First-principles data

[r²SCAN] YNiAl5 (space group P4/mmm): shear modulus = 73 GPa, Young modulus = 175 GPa
[r²SCAN] TaV3C (space group C2/m): shear modulus = 100 GPa, Young modulus = 260 GPa
[GGA-PBEsol] ErTaSi (space group P4/nmm): shear modulus = 38 GPa, Young modulus = 104 GPa
[r²SCAN+D4] Bi2OSe2 (space group C2/m): shear modulus = 15 GPa, Young modulus = 39 GPa